anorpiment (As2S3)
functional: r2SCAN+rVV10, without spin-orbit coupling, at 300 K
density-of-states mass of the electrons: 2.06 mₑ
density-of-states mass of the holes: 1.65 mₑ

Al4Ge3Sb4SiO24 (#25)
functional: r2SCAN+rVV10
density-of-states mass of the electrons: 0.34 mₑ
density-of-states mass of the holes: 1.39 mₑ
electrons' least distance to the next band, among the states near their edge: 1.50 eV
electron mass in the lightest direction: 0.32 mₑ
electron mass in the heaviest direction: 0.36 mₑ
distance from the electrons' edge to the other spin's: 0.00 eV

CdLi2GeS4 (#82)
functional: r2SCAN
density-of-states mass of the electrons: 1.17 mₑ
density-of-states mass of the holes: 4.90 mₑ
electrons' least distance to the next band, among the states near their edge: 0.85 eV
electron mass in the lightest direction: 0.63 mₑ
electron mass in the heaviest direction: 1.84 mₑ
distance from the electrons' edge to the other spin's: 0.00 eV

Zn3B4O9 (#35)
functional: a calculation of effective masses (r2SCAN on HSE06's structure, without spin-orbit coupling)
density-of-states mass of the electrons: 0.45 mₑ
density-of-states mass of the holes: 7.87 mₑ
mean hole mass: 6.01 mₑ
electrons' least distance to the next band, among the states near their edge: 1.62 eV
electron mass in the lightest direction: 0.43 mₑ
electron mass in the heaviest direction: 0.48 mₑ

LaBiAl2O6 (Cmc21)
functional: r2SCAN
density-of-states mass of the electrons: 0.44 mₑ
density-of-states mass of the holes: 3.00 mₑ
electrons' least distance to the next band, among the states near their edge: 0.30 eV
electron mass in the lightest direction: 0.27 mₑ
electron mass in the heaviest direction: 0.61 mₑ
electrons' distance to the next band at their edge: 0.34 eV

rutile GeO2 (P42/mnm)
functional: r2SCAN+rVV10
density-of-states mass of the electrons: 0.27 mₑ
density-of-states mass of the holes: 1.35 mₑ
electrons' least distance to the next band, among the states near their edge: 4.02 eV
electron mass in the lightest direction: 0.24 mₑ
electron mass in the heaviest direction: 0.30 mₑ
distance from the electrons' edge to the other spin's: 0.00 eV

CuAg2PO4 (#1)
functional: r2SCAN, without spin-orbit coupling, at 300 K
density-of-states mass of the electrons: 1.13 mₑ
density-of-states mass of the holes: 5.05 mₑ

Dy3CdO2B2H8Br4F (#143)
functional: r2SCAN+rVV10
density-of-states mass of the electrons: 0.82 mₑ
density-of-states mass of the holes: 5.64 mₑ
electrons' least distance to the next band, among the states near their edge: 0.72 eV
electron mass in the lightest direction: 0.40 mₑ
electrons' distance to the next band at their edge: 0.77 eV
hole mass in the lightest direction: 1.79 mₑ

SiS2 (#15)
functional: r2SCAN+rVV10, without spin-orbit coupling, at 300 K
density-of-states mass of the electrons: 1.46 mₑ
density-of-states mass of the holes: 3.32 mₑ

CaO (#63)
functional: r2SCAN
density-of-states mass of the electrons: 0.56 mₑ
density-of-states mass of the holes: 1.66 mₑ
electrons' least distance to the next band, among the states near their edge: 1.56 eV
electron mass in the lightest direction: 0.42 mₑ
electron mass in the heaviest direction: 0.70 mₑ
distance from the electrons' edge to the other spin's: 0.00 eV
observed: CaO (phase not stated): electron mass 0.5 m_e (700 K, Hall mobility)

Ga3Al2O10As (#148)
functional: r2SCAN+rVV10
density-of-states mass of the electrons: 0.40 mₑ
density-of-states mass of the holes: 7.35 mₑ
electrons' least distance to the next band, among the states near their edge: 0.83 eV
electron mass in the lightest direction: 0.36 mₑ
electron mass in the heaviest direction: 0.56 mₑ
distance from the electrons' edge to the other spin's: 0.00 eV

Ca23HgSb8B8O24 (#143)
functional: r2SCAN, without spin-orbit coupling, at 300 K
density-of-states mass of the electrons: 0.76 mₑ
density-of-states mass of the holes: 3.39 mₑ

PrCs2Te2I (#164)
functional: r2SCAN+rVV10
density-of-states mass of the electrons: 2.05 mₑ
density-of-states mass of the holes: 1.87 mₑ
electrons' least distance to the next band, among the states near their edge: 1.36 eV
electron mass in the lightest direction: 0.49 mₑ
electron mass in the heaviest direction: 3.83 mₑ
distance from the electrons' edge to the other spin's: 0.00 eV

PaLa3O7 (#63)
functional: r2SCAN+rVV10
density-of-states mass of the electrons: 17.40 mₑ
density-of-states mass of the holes: 4.13 mₑ
electrons' least distance to the next band, among the states near their edge: 0.01 eV
electron mass in the lightest direction: 5.05 mₑ
distance from the electrons' edge to the other spin's: 0.00 eV
electrons' distance to the next band at their edge: 0.34 eV

Ge5O(AsO4)6 (R-3c)
functional: r2SCAN+rVV10
density-of-states mass of the electrons: 0.48 mₑ
density-of-states mass of the holes: 13.35 mₑ
electrons' least distance to the next band, among the states near their edge: 0.33 eV
electron mass in the lightest direction: 0.47 mₑ
electron mass in the heaviest direction: 0.51 mₑ
distance from the electrons' edge to the other spin's: 0.00 eV

rhombohedral Zn2GeO4
functional: r2SCAN+rVV10
density-of-states mass of the electrons: 0.30 mₑ
density-of-states mass of the holes: 9.04 mₑ
electrons' least distance to the next band, among the states near their edge: 2.73 eV
electron mass in the lightest direction: 0.29 mₑ
electron mass in the heaviest direction: 0.32 mₑ
distance from the electrons' edge to the other spin's: 0.00 eV